We ran BEEF-vdW on triclinic RbPH [P1] (on the lattice of CsPH) and found that its calculated bandgap is 1.52 eV.
When rhombohedral Al4NiRh2 [R-3m] is calculated with TM, the density of states within about 0.2 eV of the Fermi energy is 0.301 states/eV per atom.
When trigonal Ga2Ni2ScSr [P-3m1] is calculated with PBEsol+DMFT, the long-time d-shell moment in the paramagnet (maximum over sites) is 0.077 μB, the max. instantaneous d moment is 1.003 μB and the quasiparticle mass enhancement factor m*/mb is 1.138.
We ran MACE-MPA-0 (machine-learned potential) on tetragonal Mo7Nb [P4/mmm] and found that its V/N is 16.0 A^3/atom.
We ran optPBE-vdW on monoclinic Zn2Mg2BeSeTe4 [Cm] and found that its hole effective mass mh* harmonically averaged over directions is 0.356 m_e.
When trigonal Pd2HfO6 [P-31m] is calculated with PBEsol, the lowest ω_opt(Γ) (< 0 if imaginary) is 163.0 1/cm.
We ran r2SCAN on tetragonal HfMnCu2S4 [I-42m] (-1% biaxial strain in the (010) plane) and found that its net spin moment is 0.00 μB per atom.
When L10 CuAu [P4/mmm] (+1.6% uniaxial strain along [110]) is calculated with TPSS, the density of states within about 0.2 eV of the Fermi energy is 0.301 states/eV per atom, the E_strained − E_unstrained is 0.880 meV atom⁻¹ and the tension-positive uniaxial stress is 0.203 GPa.